First-principles data

We ran DFT-r2SCAN on N trapped at a vacancy of Al in trinickel aluminide in Pm-3m (N-Ni coordination number 5, one Ni leaves its site to form the antisite Ni_Al) (remark: run without spin, though r2SCAN would give the crystal moments) and found that its shortest N-Ni distance is 1.80 Å and its distance of N from the nearest ideal Ni site (a vacated one) is 1.74 Å. We ran LAK on r2SCAN geometries on an O atom (bonded to 1 In and 2 Ga; 3.24 Å from the defect) at interstitial H (charge -1; as a hydroxyl; nearest metals Ga at 2.5 Å, In at 2.6 Å, In at 2.7 Å, In at 3.0 Å and In at 3.2 Å) in amorphous In-Ga-Zn oxide (In:Ga:Zn = 2:3:1) (remark: such values missed their lab check; a learned potential made the glass; it may ionize in a larger cell; metals trap two of the electrons, and in HSE06 such forms are almost never as stable as charge +1) and found that its quadrupole coupling C_Q of ¹⁷O is 4.63 MHz. When one impact of a neutral 25 eV Ne atom on reconstructed adsorbate-free β-Si3N4(0001) (normal incidence, impact parameters 1.78 Å to N (0.8 Å deep) and 0.46 Å to Si (1.9 Å deep), slab at 0 K, depth measured from the topmost host atom, positive inward) is calculated with r2SCAN molecular dynamics (remark: one trajectory, not a mean), the gain in potential energy (at 0.8 fs) is -0.01 eV, the gain in potential energy (at 5 fs) is 0.20 eV, the gain in potential energy (at 9.3 fs) is 1.42 eV, the gain in potential energy (at 13.6 fs) is 5.41 eV, the gain in potential energy (at 18.3 fs) is 15.20 eV and the gain in potential energy (at 20.5 fs) is 14.14 eV. We ran DFT-PBEsol on randomly placed interstitial N atoms in trimolybdenum silicide in Pm-3n (6.2 defects per 100 lattice sites) and found that its root-mean-square displacement of the atoms from their lattice sites is 0.16 Å, its largest principal strain against the perfect crystal at equal volume (in any cell, uncertain by up to 2 points) is 1.4 %, its mean number of Si neighbors of an interstitial is 1 and its mean number of Mo neighbors of an interstitial is 4.1. When a freestanding (110)-oriented rutile GeO2 (P42/mnm) film 4 cation layers thick (2×1 cell, 3 O replaced by 2 N, done 1 times on each face per 36 Å²) is calculated with r2SCAN+rVV10 (remark: not checked against measurements; rough), the energy of a triplet state above the singlet is 2.2 eV. We ran harmonic transition-state theory on r2SCAN+rVV10//rev-vdW-DF2 on the surface reaction SiH3CH3_ad → SiH2CH3_ad + H_ad on Si-terminated MoSi2(112) (tetragonal phase) in the presence of 6.5 coadsorbed Br per nm² (surface cell area 1.24 nm²) (remark: the same calculation in rev-vdW-DF2 missed its lab check on clean surfaces' barriers; the surface itself rearranges; the layer has a lower arrangement that the search missed; the layer rearranges into a higher form than its reference, and a lower one may exist) and found that its log10 of the forward rate constant in s⁻¹ (200 °C) is -0.4, its log10 of the forward rate constant in s⁻¹ (300 °C) is 1.6 and its log10 of the forward rate constant in s⁻¹ (400 °C) is 3.0. We ran r2SCAN molecular dynamics on the recoil ejection of GeF from the surface of clean Ge(100)-p(2×2) buckled-dimer surface after addition of 3.1 F atoms per nm² (one run with GeF recoiling as a unit at an initial 5.666 eV along the outward normal, bound to the surface by 3 Ge–Ge bonds, its Ge starting 1.67 Å below the uppermost atom, 1.28 nm² supercell at 0 K) and found that its gain in potential energy (at 174.07 fs) is 4.43 eV and its gain in potential energy (at 219.84 fs) is 4.75 eV. We ran r2SCAN+rVV10//rev-vdW-DF2 on the reaction AlBrCl* → AlBr* + Cl* on Al-terminated D023-ZrAl3(110) (remark: the same calculation in rev-vdW-DF2 missed its lab check) and found that its activation barrier from the adsorbed reactant is 0.32 eV. We ran DFT-r2SCAN on cleavage on the (101) plane of palladium monosilicide in Pnma (structure type: MnP, cell edges: b < a < c, plane spacing at cut: 0.85 Å, termination: Si (both sides)) and found that its rigid separation energy (at a rigid opening of 0.15 Å) is 0.107 J/m², its rigid separation energy (at a rigid opening of 0.3 Å) is 0.365 J/m², its rigid separation energy (at a rigid opening of 0.45 Å) is 0.703 J/m², its rigid separation energy (at a rigid opening of 0.6 Å) is 1.072 J/m², its rigid separation energy (at a rigid opening of 0.8 Å) is 1.556 J/m² and its rigid separation energy (at a rigid opening of 1.05 Å) is 2.065 J/m². When a Ga atom (bonded to 3 O and 1 H; to 4 O without the defect; 1.73 Å from the defect) at an O vacancy holding two H (charge +2; as one H on metal and a hydroxyl; the missing O was bonded to 3 Ga; nearest metals Ga at 1.8 Å, Ga at 1.8 Å, Ga at 2.5 Å, Ga at 3.3 Å and Ga at 3.4 Å) in a-GaZnO (Ga:Zn = 5:1) is calculated with DFT-r2SCAN (remark: not checked against measurements; a learned potential made the glass; without the cell's charged background, about 0.2 eV higher per unit of positive charge; with the core hole its sign may differ), the initial-state Ga 1s binding-energy shift (relative to its element's mean in the defect-free film) is 0.97 eV and the initial-state Ga 1s binding-energy shift (relative to the same atom without the defect) is 0.84 eV. When the band of the bend of OH bonded to Ga and In (the 4th highest in wavenumber of 4 such; one mode per cell) at the reacting site before the step O-H* + MoO2Cl2 → O-MoO2Cl* + HCl on amorphous InGaZnO4 with 6.9 OH/nm² (cell area 1.2 nm²) is calculated with DFT-PBEsol (remark: not checked against measurements; one small patch, and a learned potential made the glass; less sure, as it couples to atoms that were held; rough, from few k-points), the infrared intensity (per cell, summed over both in-plane directions) is 52 km/mol. We ran HSE06 (relaxed in HSE06) on one Cl atom replacing one O atom in amorphous Ga-Zn oxide (Ga:Zn atomic ratio 2:1) (O site, original bond lengths Ga–O 1.94 Å, Zn–O 1.97 Å, Zn–O 1.98 Å, Ga–O 2.13 Å) (remark: a learned potential made the glass; not checked against measurements; one site in one model) and found that its Fermi level, counted upwards from the conduction band minimum, at which the ion takes two electrons and parts into a neutral O vacancy and a distant ion (charge +1) is -0.11 eV. When the gas-phase ligand-exchange TS for MoO2Cl2 + BBr3 → MoO2BrCl + BBr2Cl (2-step reaction in the singlet state, step 2) is calculated with ωB97X-D3(BJ), the B-Cl distance (bond that the reaction forms) is 1.84 Å and the B-Cl Mayer bond order (bond that the reaction forms) is 0.99. We ran DD-PBE0 on HSE06 geometries on a pair made of P substituting for Si and Si on the Hf site in zircon-type hafnium silicate (charge 0, spin 1/2, about C1 symmetry, nucleus: O with 1 Si at 1.59 Å and 1 Hf at 2.07 Å, 2.33 Å from the atom with the most spin) and found that its isotropic ¹⁷O hyperfine coupling a is -21.3 MHz, its axial ¹⁷O hyperfine coupling b (A∥ = a + 2b) is -4.75 MHz, its quadrupole coupling eQVzz/h of ¹⁷O is -2.85 MHz and its net spin on the atom (in its Voronoi cell) is 0.032 electrons. We ran DFT-HSE06 on near-interface oxygen vacancy in a-La2O3/a-HfO2 (with the Fermi level at the a-La2O3 VBM and O2 molecules as reference state, 5.4 Å into a-HfO2 from interface 1, 3 hafnium neighbors) (remark: one site in one model; not checked against measurements) and found that its formation energy (charge 0) is 5.95 eV and its formation energy (charge -2) is 14.11 eV. When an isolated slab with 6 metal-atom layers built from bulk ferroelectric Pca21 ZrO2 in the (111) orientation (polar axis c, with 1 × (OH⁻ added on the positive face and H⁺ added on the negative face), doped with 1 La for Zr and 1 interstitial H per 46 Å² cell, dopants in the outermost cation layer at the polarization's positive face) is calculated with r2SCAN on r2SCAN+rVV10 geometries (remark: not checked against measurements), the solution energy (taking up hexagonal La2O3 and H2O and giving off monoclinic ZrO2) is -2.013 eV per La.